Q: What does r2SCAN give for Ni substituting for Pt in LiLaPtSn (F-43m) (1 in 8)?
A: The lattice constant a is 6.927 Å, the mean distance from the doped site to its 8 nearest neighbours is 2.955 Å and the change in volume per atom is -0.841 %.

Task: estimate the r2SCAN result for P_Ge (site 2 of 3) in Sn₂Ge₃Si₇ (Pm) (site fraction 1/6).
Answer: lattice constant a 5.606 Å, lattice constant b 4.053 Å, lattice constant c 11.98 Å, mean distance from the doped site to its 4 nearest neighbours 2.376 Å and change in volume per atom -1.032 %

Task: estimate the r2SCAN result for Pt₈Ge (I4/mmm).
Answer: lattice constant a 8.290 Å, lattice constant c 3.982 Å, density 19.82 g/cm³, mean distance to the nearest neighbour 2.725 Å and shortest distance between two atoms 2.717 Å

Task: estimate the r2SCAN result for ZrGe₄SiN₈ (R3m).
Answer: lattice constant a 5.911 Å and lattice constant c 14.41 Å

Q: What does r2SCAN give for Zr₃In₂Al (P4/mmm)?
A: The lattice constant a is 3.113 Å and the lattice constant c is 13.03 Å.

Task: estimate the r2SCAN+D3(BJ) result for Ta2W2S5Se3 (P3m1).
Answer: lattice constant a 3.295 Å and lattice constant c 25.08 Å

Task: estimate the r2SCAN result for As_Mn in Heusler MnCo₂Sn (site fraction 1/8).
Answer: lattice constant a 5.970 Å, mean distance from the doped site to its 8 nearest neighbours 2.508 Å and change in volume per atom 0.982 %

Q: What does HSE06 give for RbBaBr₃ (Pmmn)?
A: The lattice constant a is 4.983 Å, the lattice constant b is 7.955 Å, the lattice constant c is 10.42 Å, the density is 3.719 g/cm³, the mean distance to the nearest neighbour is 3.244 Å and the shortest distance between two atoms is 3.160 Å.

Q: What does r2SCAN give for Ba₃Sc₂O₆ (I4/mmm)?
A: The lattice constant a is 4.157 Å, the lattice constant c is 21.41 Å, the density is 5.368 g/cm³, the mean distance to the nearest neighbour is 2.215 Å and the mean distance from Sc to its 5 nearest neighbours is 2.082 Å.

Task: estimate the r2SCAN result for Ti_Zr in Mg₃Zr₂ (R3̄m) (site fraction 1/14).
Answer: lattice constant a 3.214 Å, lattice constant c 38.72 Å, mean distance from the doped site to its 12 nearest neighbours 3.137 Å and change in volume per atom -1.029 %

Q: What does PBEsol give for UPtGa (P6̄2m)?
A: The lattice constant a is 6.898 Å and the lattice constant c is 4.090 Å.
Experiment gives it a = 7.057 Å (Fe2P type).

Task: estimate the r2SCAN result for I_Te (3-fold site) in RuFeTe₄ (P2/m) (site fraction 1/16).
Answer: lattice constant a 5.356 Å, lattice constant b 3.963 Å, lattice constant c 6.353 Å, mean distance from the doped site to its 3 nearest neighbours 2.639 Å and change in volume per atom 1.248 %